Computed values

HSE06@PBE gives Ba2ZrPbO6 in P4/mmm (1 + 1 superlattice) a theoretical VBM–CBM gap of 1.55 eV.
RPBE predicts that orthorhombic ScNbO4 in Cmmm (remark: doubtful: it includes the strain energy of another functional's geometry) has a ΔE_f of -2.88 eV/atom.
PBEsol+D3(BJ) predicts that antifluorite Na2Se has a ΔE_f of -1.06 eV/atom. In experiments on it, the formation enthalpy is -343 kJ/mol, or -1.18 eV/atom (cubic, 298 K).
r²SCAN gives tetragonal ordered Sn0.5Si0.5O2 in P-421m a volume of 9.8 Å³ per atom.
r²SCAN gives orthorhombic ordered Mg0.5Zn0.5Se in Pmc21 (1 + 1 superlattice) a m_h* (harmonic average over directions) of 0.455 m_e.
GGA-PBEsol predicts that antifluorite Rb2Se in Fm-3m has a ΔE_f of -1.06 eV/atom.
GGA-PBE predicts that hcp Au (remark: doubtful) has an electronic DOS in a window of about ±0.4 eV centered on the Fermi energy of 0.302 states/eV per atom.
WC gives orthorhombic ZrNbCN in Pmm2 (2 + 2 superlattice) an electronic DOS in a window of about ±0.4 eV centered on the Fermi energy of 0.347 states/eV per atom.
LDA gives a nanosheet of InTe (two layers, turned 180°, Te over a hollow) an interlayer binding energy of the bilayer of 0.234 J m⁻².
PET-OMat-S (machine-learned potential) predicts that trigonal TaZrNbN3 in P3m1 has a G_VRH of 86.39 GPa, a Young's modulus (Voigt–Reuss–Hill average) of 235.1 GPa, a stiffness matrix element C11 of 395.8 GPa, a stiffness matrix element C12 of 205.0 GPa, a stiffness matrix element C13 of 250.1 GPa and a stiffness matrix element C33 of 334.3 GPa.
LDA (VWN) predicts that monoclinic Mn2Fe2Pt2CoNi in Pm (1 + 1 superlattice) has a magnetization M of 1.58 μ_B/atom.
MACE-MPA-0 (machine-learned potential) predicts that monoclinic PdPtGeSi in Pm (1 + 1 superlattice) has a volume of 15.8 Å³ per atom.
PBEsol+U gives cubic SrZrO3 in Pm-3m (remark: doubtful) a m_h* (harmonic average over directions) of 1.219 m_e.
r²SCAN predicts that a nanosheet of GaSb (two layers, parallel, Sb over Ga) has an electronic DOS in a window of about ±0.2 eV centered on the Fermi energy of 0.384 states/eV per atom.
PET-OMAD-S+D3(BJ) (machine-learned potential) predicts that monoclinic ordered KBr0.25Cl0.25I0.5 in Cm (1 + 1 superlattice) has a bulk elastic modulus of 17 GPa.
MACE-MPA-0 (machine-learned potential) predicts that orthorhombic Mg2CdAsP in Pmm2 (3 + 3 superlattice) has a volume of 21.1 Å³ per atom.
GGA-PBEsol predicts that trigonal HfTiMo2CN3 in P3m1 (1 + 1 superlattice) (remark: doubtful) has an electronic DOS in a window of about ±0.4 eV centered on the Fermi energy of 0.609 states/eV per atom.
GGA-PBE gives orthorhombic Cd2SeSO8 in Amm2 (1 + 1 superlattice) a ΔE_f of -1.11 eV/atom.
r²SCAN predicts that orthorhombic ordered PdGe0.5Si0.5 in Pmc21 (remark: doubtful: it includes the strain energy of another functional's geometry) has a ΔE_f of -0.45 eV/atom.
r²SCAN predicts that trigonal HgPbMg2Se4 in P3m1 (2 + 2 superlattice) has a m_h* (harmonic average over directions) of 0.359 m_e.
BLYP gives MnAlSi in P4/nmm a magnetization M of 0.53 μ_B/atom.
PET-OMat-S (machine-learned potential) predicts that trigonal HfZrNbN3 in P3m1 has a volume of 11.6 Å³ per atom.
WC predicts that ScInGa2O6 in P-6m2 (2 + 2 superlattice) has a volume of 11.5 Å³ per atom.
GGA-PBEsol gives GaSbAl2N2As2 in P3m1 (1 + 1 superlattice) a volume of 18.6 Å³ per atom.
optB88-vdW predicts that a nanosheet of GaS (two layers, turned 180°, S over a hollow) has an electron affinity (EA) of 3.80 eV.
WC gives cubic FeMo in Pm-3m (1 + 1 superlattice) a volume of 13.2 Å³ per atom.
GGA-PBE gives monoclinic ordered KCl0.5I0.25Br0.25 in P2/c (2 + 2 superlattice) a volume of 37.0 Å³ per atom.
GGA-PBE gives CoNiSSe in P3m1 (3 + 3 superlattice) a density of 6.751 g cm⁻³, a mean NN distance of 2.391 angstrom, a cell parameter a of 3.517 angstrom, a lattice parameter c of 15.75 angstrom, a Ni–neighbour distance averaged over the 8 closest atoms of 2.491 angstrom and a Co–neighbour distance averaged over the 8 closest atoms of 2.450 angstrom.
GGA-PBEsol predicts that monoclinic PdNiGeSi in Pm has a cell parameter a of 5.471 angstrom, a unit-cell edge length b of 3.393 angstrom, a lattice parameter c of 5.952 angstrom, a density of 7.990 g cm⁻³, a mean NN distance of 2.353 angstrom and a conventional-cell β of 90.03 deg.
SevenNet-l3i5 (machine-learned potential) gives PtPdGe2 in Pmn21 a volume of 16.8 Å³ per atom.
GGA-PBE predicts that orthorhombic ordered Ta0.5Nb0.5N in Imm2 (3 + 3 superlattice) has an effective mass of electrons of 0.50 m_e.
LDA gives a nanosheet of BiSbSeTe2 (two layers, turned 180°, Te over Bi) (remark: doubtful) an electron affinity (EA) of 5.29 eV.